DFT results

- MgS (magnesium sulfide) (No. 160): HSE06 calculated band gap 4.5 eV
- Y₂Rh₃Si₅ (No. 15): r²SCAN bulk modulus K 157 GPa
- VMoAl (Cmcm): r²SCAN mean atomic volume 14 Å^3/atom
- Sr₃Pd₆As₄P₂ (No. 71): r²SCAN Sr 4d PDOS at EF (states/eV/Sr atom) 0.24, Pd 4d PDOS at EF (states/eV/Pd atom) 0.33, As 4s PDOS at EF (states/eV/As atom) 0.037, As 4p PDOS at EF (states/eV/As atom) 0.40, P 3p PDOS at EF (states/eV/P atom) 0.32
- ScZrNiRu (F-43m): r²SCAN color coordinate L* 73, colour parameter a* 1, CIE b* 3, CIELAB chroma C* 3
- PdAsO₄·H₂O (No. 15): r²SCAN largest on-site spin moment (sphere-integrated) 0.56 μ_B, energy difference E_non-AM − EAM between the most stable non-altermagnetic and altermagnetic orders -1.5 meV per magnetic atom
- Mg2PBr (R-3m): r2SCAN shifted to the HSE06 gap calculated absorption onset energy minus bandgap 0.88 eV, direct absorption edge (α = 10 μm⁻¹) 3.65 eV, α_direct at λ = 589 nm 0.00 per μm, ideal solar conversion efficiency of a 0.5 micron thick PV cell without phonon-assisted absorption 7.3 %
- C₄H₈AgN₃S (No. 11): r2SCAN+rVV10 me* (6° from a*) 2.5 mₑ, b-axis electron effective mass 10 mₑ, me* at 6° from c 10 mₑ